Calculated properties

HSE06 on r2SCAN geometries predicts that an O atom (neighbours Ga at 1.87 Å (which has 4 O), Ga at 1.88 Å (4 O), Ga at 1.91 Å (3 O); 2.73 Å from the defect) at interstitial H (charge -1; as H on metal; nearest metals Ga at 1.6 Å, Zn at 2.2 Å, Zn at 2.8 Å, Ga at 2.9 Å and Ga at 3.0 Å) in amorphous gallium-zinc oxide (5:1 Ga:Zn) (remark: such values missed their lab check; a learned potential made the glass; usually not the lowest form at this charge) has a ¹⁷O quadrupolar coupling constant C_Q of 6.27 MHz and an asymmetry η_Q of the quadrupole coupling tensor of 0.34.
LAK on r2SCAN geometries gives an O atom (bonded to 3 Ga; 3.29 Å from the defect) at an O vacancy with one H 3.6 Å away (charge -1; as H on metal; the missing O was bonded to 2 In and 1 Zn; the metals nearest to the vacant site are Zn at 1.4 Å, Ga at 1.5 Å, In at 2.4 Å, Zn at 2.9 Å and Zn at 3.5 Å) in amorphous InGaZnO4 quenched at 3 K/ps (remark: such values missed their lab check; a learned potential made the glass; metals trap two of the electrons, and in HSE06 such forms are almost never as stable as charge +1) a ¹⁷O quadrupolar coupling constant C_Q of 4.66 MHz.
DFT (r2SCAN) gives RuSi (ruthenium silicide) [Pm-3m, No. 221] (in shear on (112) along [11-1], other stresses relaxed) a shear force per unit deformed area at 1.4% shear strain of 1.80 GPa, a shear force per unit deformed area at 3.5% shear strain of 4.65 GPa, a shear force per unit deformed area at 7% shear strain of 9.34 GPa and a shear force per unit deformed area at 10.5% shear strain of 13.5 GPa.
r2SCAN-D4//ωB97X-D3(BJ) predicts that an intermediate in the gas-phase formation of InH3 and BH2Cl from InH2Cl and BH3 via ligand exchange (singlet, with both the old and the new bonds) (remark: not checked against measurements) has a H − H(separated reactants) at 298 K of -93.6 kJ mol⁻¹.
DFT (r2SCAN) predicts that W substituting for Al at the Σ3 (112)[1-10] symmetric tilt grain boundary in L12 Al3Sc (most stable site, one solute atom per 1.64 nm²) has a nearest Al neighbor distance of the W solute of 2.62 Å, a nearest Sc neighbor distance of the W solute of 3.03 Å, a Bader charge on the W solute atom of -2.64 e and a Voronoi polyhedral volume of the W solute atom of 18.3 Å3.
DFT (r2SCAN) predicts that fluorine incorporated in place of oxygen in an amorphous oxide of In, Ga and Zn in the atomic ratio 1:3:6 (at an O site originally bonded to Ga at 1.82 Å, Zn at 1.87 Å, Zn at 1.94 Å) (remark: a learned potential made the glass; not checked against measurements; one site in one model) has a Fermi level, counted upwards from the conduction band minimum, at which the ion takes two electrons and parts into a neutral O vacancy and a distant ion (charge +1) of 0.18 eV.
rev-vdW-DF2//r2SCAN+rVV10 predicts that the reaction Zr(hfac)3* + F* → Zr vacancy + ZrF(hfac)3(g) at a top Zr atom (originally bonded to 6 F; already out on the surface, 6.4 Å from its lattice site) on fluorinated monoclinic ZrO2(-111), with 18.0 F per nm² (in a rebuilt form of the surface, 1.33 nm² cell) (remark: not checked against measurements; crowded by its periodic images; the surface has many rebuilt forms, and lower ones may exist; the surface is metastable, as it has a lower form) has an energy cost of releasing the etch product from the surface into the gas phase of 2.36 eV.
rev-vdW-DF2 + harmonic transition-state theory gives oxygen ingress at the Al/Ni-terminated (110) face of NiAl (the most weakly bound atom of an adsorbed layer of 5.7 O atoms/nm² (4 per cell), with the others left on the surface, from its most stable site on the surface to that up to 2.15 Å deep) (remark: not checked against measurements; metastable, as a structure with another adatom moved lies lower; the saddle leads to a state with another adatom moved) a lg(k/s⁻¹) at 200 °C of -6.1, a lg(k/s⁻¹) at 300 °C of -2.8 and a lg(k/s⁻¹) at 400 °C of -0.5.
r2SCAN+rVV10 gives an unsupported 12-cation-layer ZrO2 (210) slab cleaved from the antipolar Pbca phase (indexed on a 10.1 × 5.3 × 5.1 Å cell, bare) (remark: not checked against measurements) a ⟨d_M–O⟩ for surface μ_2-O of 2.00 Å, a mean Bader charge q_B of μ_2-O at the surface of -1.25 e, a ⟨d_M–O⟩ for surface μ_3-O of 2.12 Å and a mean Bader charge q_B of μ_3-O at the surface of -1.32 e.
G0W0@ωB97X-D3(BJ)//ωB97X-D3(BJ) gives gaseous SnEt2Cl (name: chlorodiethyltin) (remark: not checked against measurements) an ionization energy of occupied level 13, counted from the highest, degenerate levels grouped of 15.9 eV, an ionization energy of occupied level 14, counted from the highest, degenerate levels grouped of 20.3 eV, an ionization energy of occupied level 15, counted from the highest, degenerate levels grouped of 24.0 eV, an ionization energy of occupied level 16, counted from the highest, degenerate levels grouped of 24.1 eV and an ionization energy of occupied level 17, counted from the highest, degenerate levels grouped of 24.1 eV.
BEEF-vdW on rev-vdW-DF2 geometries predicts that an ordered monolayer of the silanetriol C12H28O3Si (O-H* + R-Si(OH)3 → O-Si(OH)2R* + H2O, R = dodecyl) on hydroxylated rutile SnO2(110), with 4.7 terminal OH and 4.7 bridging OH per nm² (remark: this kind of calculation missed its lab check; sensitive to the slab's thickness; the silanes aren't cross-linked; at one density or more, includes a rearrangement of the surface) has a packing density with the lower energy per molecule (3.11 vs. 4.66) of 3.11 molecules/nm².
r2SCAN+rVV10 predicts that a shorted thin-film capacitor of wurtzite-structured Zn0.67Mg0.33O(0001) with Ti-terminated TiC(111) as top and bottom electrodes (8 cation planes thick, ordered alloy with zigzag chains of the rarer cation, rock-salt TiC strained to fit the film, single domain) (remark: the same calculation in HSE06 missed its lab check; the electrode is strained by up to 6.1%; an interface reacted; carriers spilled into the film in r2SCAN+rVV10, so barriers and fields reflect a pinned band edge, not the interface) has an electron Schottky barrier height with polarization pointing away from the interface of -0.98 eV, an electron Schottky barrier height with polarization pointing toward the interface of 0.27 eV, an E_F − E_V at the interface that the polarisation points away from of 3.10 eV and a Φ_p (P pointing toward the interface) of 1.85 eV.
harmonic transition-state theory on rev-vdW-DF2 gives the reaction Si3H8* + I* → SiH3SiH2SiH2* + HI* on Si-terminated Mo3Si(110) precovered with 5.9 I per nm² (1.35 nm² cell) (remark: this method missed its lab check on clean surfaces' barriers; it may split as it lands; the layer rearranges into a higher form than its reference, and a lower one may exist) a log10 k_fwd (s⁻¹ per site, unit coverages) at 200 °C of -8.9, a log10 k_fwd (s⁻¹ per site, unit coverages) at 300 °C of -5.4 and a log10 k_fwd (s⁻¹ per site, unit coverages) at 400 °C of -3.0.
PBE0-D3(BJ)//ωB97X-D3(BJ) gives the gas-phase abstraction Rh(EtCp)(cod) + CH3 → Rh(cyclo[CH2CH2CHCHCH2CHCHCH])(EtCp) + CH4 (cod: 1,5-cyclooctadiene) (remark: the same calculation in ωB97M-V missed its lab check on activation energies) a doublet TS enthalpy relative to isolated reactants (T = 298 K) of 17.3 kJ mol⁻¹.
PBEsol on HSE06 geometries predicts that a pair made of fluorine replacing oxygen and fluorine replacing oxygen in cubic Y2O3 [Ia-3, No. 206] (charge +1, spin 1/2, about C1 symmetry, nucleus: Y with 4 O at 2.19 to 2.30 Å and 2 F at 2.32 to 2.42 Å, with the most spin) (remark: hardly checked against measurements for such a metal; this charge is never the stable one; the orbital term is left out, and may be large; the isotropic part lacks core polarization) has an A_iso(⁸⁹Y) of -44.9 MHz and a ⁸⁹Y uniaxial hyperfine constant (A∥ − a_iso)/2 of -3.69 MHz.
B3LYP-D4/C-PCM predicts that the second transition state in the aqueous cleavage of the Si-O bond of Si(OH)F2-OSi(OH)3 (a cluster model of SiO2) by two HF (3 further explicit waters, etchant at 1 mol/L, its parts already together, associative path; at this point: 3 H transfers) has a silicon–oxygen separation along the bond to the leaving group of 1.654 Å and an absolute value of the imaginary frequency of 460 cm⁻¹.
DD-r2SCAN predicts that Zr on Si's site next to interstitial O in α-quartz SiO2 [P3221] (net spin 1 μB at charge -1 and 0 μB at charge -2, in a metastable form at charge -2) (remark: such values missed their lab check) has a lattice relaxation energy in charge state -1, starting from the relaxed structure of charge state -2 of 2.50 eV and a lattice relaxation energy in charge state -2, starting from the relaxed structure of charge state -1 of 2.53 eV.
rev-vdW-DF2 predicts that the transition state for chlorine diffusion into Si-terminated tetragonal MoSi2(112) (1.2 Cl atoms/nm², between its most stable site on the surface and that up to 2.15 Å deep) (remark: rough, as the saddle is mainly a motion of other atoms; the saddle leads to a state with a displaced host atom) has a lower of the two Cl vibrational frequencies perpendicular to the path (host atoms fixed) of 248 cm⁻¹ and a higher frequency of the two Cl modes orthogonal to the reaction coordinate in a rigid host of 320 cm⁻¹.
LC-ωPBE-D3(BJ)/SMD//B3LYP-D4 gives Si–Si scission by HF(aq) at SiH2-Si in a Si(100) cluster model (edge site, H-terminated Si10 cage) (3 further explicit waters, etchant at 1 mol/L, associative path) (remark: this method missed its lab check) a reactant-complex free energy at 25 °C, referenced to the free reactants of 25.1 kJ mol⁻¹, a ΔG(INT1, adduct) at 25 °C relative to separated reactants of 84.2 kJ mol⁻¹, a G_rel of intermediate 2 after bond scission and attachment of a new group to the center (25 °C, reference: separated reactants) of 107.2 kJ mol⁻¹ and a G(product complex) − G(separated reactants) at 25 °C of -9.6 kJ mol⁻¹.
DFT (r2SCAN) gives Cd-site-doped CdTe (F-43m) with 2.3×10²⁰ Al atoms per cm³ (1.56% of that sublattice) (periodic array of neutral dopants, at the undoped r2SCAN+rVV10 lattice, no spin-orbit coupling) (remark: not checked against measurements) a Fermi level relative to the conduction band minimum of the undoped host at the same electron concentration with a jellium background of 0.779 eV.
r2SCAN+rVV10 predicts that a surface Si atom (bonded to 2 Si, and to F and N of the adsorbate; 3.0 Å below the adsorbate-free surface's top heavy atom) beside reacted NF3 (split into N (on Si) and 3 × F (on Si)) on silicon (100) surface (2×1) whose dimers each carry one hydrogen atom and one NH2 group, with all the groups on the same side of the row (coverage 0.85 per nm²) (remark: other products may be lower) has a Si-Si bond length (min) of 2.33 Å, a longest Si–Si bond length of 2.38 Å, a Si–F(ads) bond length of 1.63 Å and a Si–N(ads) bond length of 1.73 Å.
hybrid DFT (HSE06) predicts that In on Ga's site next to interstitial F in wurtzite GaN [P63mc] (charge 0, spin 1/2, about C1 symmetry, nucleus: N with 3 Ga at 1.90 to 1.99 Å and 1 F at 2.19 Å, with the most spin) (remark: this charge is never the stable one) has a smallest-magnitude principal value of the ¹⁴N hyperfine tensor of -6.86 MHz, a ¹⁴N principal hyperfine coupling constant (middle by magnitude) of -7.10 MHz, a largest-magnitude principal component of the nitrogen-14 hyperfine interaction of 113 MHz and a core contribution to A_iso(¹⁴N) of -40.8 MHz.
DFT (r2SCAN) gives iridium replacing zinc in MgZnO2 (magnesium zinc oxide) [Pmc21, No. 26] (an ordered alloy) a Bader charge of the Ir atom in charge state +3 of 1.89 e, a Bader charge of the Ir atom in charge state +2 of 1.59 e, a Bader charge of the Ir atom in charge state +1 of 1.25 e and a Bader charge of the Ir atom in charge state 0 of 0.80 e.
DFT (r2SCAN) gives hafnium replacing silicon in NiSi2 (nickel silicide) [Fm-3m, No. 225] (rich limits set by the pure elements or spontaneous vacancies, ignoring other compounds) (remark: not checked against measurements) a defect formation energy of dissolved Hf, Ni-rich chemical potentials, bulk Hf reference of -0.02 eV and a defect formation energy of dissolved Hf, Si-rich chemical potentials, bulk Hf reference of 0.15 eV.